Formula, Functional, Remark, Result
SiBr3CH3(ads) → SiBr2CH3(ads) + Br(ads) on Si-terminated tetragonal MoSi2(112), harmonic transition-state theory on r2SCAN+rVV10//rev-vdW-DF2, the same calculation in rev-vdW-DF2 missed its lab check on barriers, "log10 of the forward rate coefficient in s⁻¹ at 200 °C 5.2; log10 of the forward rate coefficient in s⁻¹ at 300 °C 6.5; log10 of the forward rate coefficient in s⁻¹ at 400 °C 7.4; log10 kb (s⁻¹ per site, unit coverages) at 300 °C -7.1; log₁₀ of the surface reaction probability per collision from the gas phase at 300 °C -5.9"
the reaction CH3C(CH)(CH3)NH2* + O* → CH3C(C)(CH3)NH2* + OH* on Mo(110), harmonic transition-state theory on r2SCAN+rVV10//rev-vdW-DF2, the same calculation in rev-vdW-DF2 missed its lab check on barriers, "log10 k_fwd (s⁻¹ per site, unit coverages) at 200 °C 0.0; log10 k_fwd (s⁻¹ per site, unit coverages) at 300 °C 2.4; log10 k_fwd (s⁻¹ per site, unit coverages) at 400 °C 4.0; log10 kb (s⁻¹ per site, unit coverages) at 300 °C 7.1"
dissociation of adsorbed CH2C(CH2)CH2O into adsorbed CH2C(CH2)CHO and H on Ru(10-11), harmonic transition-state theory on RPBE//rev-vdW-DF2, the saddle is mainly another motion than the bond's breaking, "log10 of the forward rate coefficient in s⁻¹ at 200 °C 9.5; log10 of the forward rate coefficient in s⁻¹ at 300 °C 10.1; log10 of the forward rate coefficient in s⁻¹ at 400 °C 10.5; log10 kb (s⁻¹ per site, unit coverages) at 300 °C 4.7"
surface step CH3CH(CH3)NC(CH3)NC(CH2)CH2* + O* → CH3C(CH3)NC(CH3)NC(CH2)CH2* + OH* on the (111) face of copper, harmonic transition-state theory on RPBE//rev-vdW-DF2, -, "log10 k_fwd (s⁻¹ per site, unit coverages) at 200 °C 4.8; log10 k_fwd (s⁻¹ per site, unit coverages) at 300 °C 6.2; log10 k_fwd (s⁻¹ per site, unit coverages) at 400 °C 7.2; log10 kb (s⁻¹ per site, unit coverages) at 300 °C 2.4"
surface step CHCHCHCCHO* + O* → CCHCHCCHO* + OH* on the (111) face of iridium, harmonic transition-state theory on optB88-vdW//rev-vdW-DF2, the same calculation in rev-vdW-DF2 missed its lab check on barriers, "log10 k_fwd (s⁻¹ per site, unit coverages) at 200 °C -1.2; log10 k_fwd (s⁻¹ per site, unit coverages) at 300 °C 1.3; log10 k_fwd (s⁻¹ per site, unit coverages) at 400 °C 3.1; log10 kb (s⁻¹ per site, unit coverages) at 300 °C 3.7"
the reaction Al(N(CH3)2)F* → AlF* + N(CH3)2* on Al/Ir-terminated IrAl(110), harmonic transition-state theory on r2SCAN+rVV10//rev-vdW-DF2, the same calculation in rev-vdW-DF2 missed its lab check on barriers, "log10 of the forward rate coefficient in s⁻¹ at 200 °C 5.3; log10 of the forward rate coefficient in s⁻¹ at 300 °C 6.6; log10 of the forward rate coefficient in s⁻¹ at 400 °C 7.5; log10 kb (s⁻¹ per site, unit coverages) at 300 °C 9.9"
Al(C2H5)2* + CuCl* → Al(C2H5)2Cl* + Cu* step on the (001) surface of θ-CuAl2 with Al termination, harmonic transition-state theory on r2SCAN+rVV10//rev-vdW-DF2, the same calculation in rev-vdW-DF2 missed its lab check on barriers, "log10 k_fwd (s⁻¹ per site, unit coverages) at 200 °C 5.9; log10 k_fwd (s⁻¹ per site, unit coverages) at 300 °C 7.1; log10 k_fwd (s⁻¹ per site, unit coverages) at 400 °C 7.9"
CH2C(O)NC* → CH2CO* + CN* on Ni(111), harmonic transition-state theory on r2SCAN+rVV10//rev-vdW-DF2, the same calculation in rev-vdW-DF2 missed its lab check on barriers, "log10 of the forward rate coefficient in s⁻¹ at 200 °C 7.5; log10 of the forward rate coefficient in s⁻¹ at 300 °C 8.7; log10 of the forward rate coefficient in s⁻¹ at 400 °C 9.5; log10 kb (s⁻¹ per site, unit coverages) at 300 °C 5.2"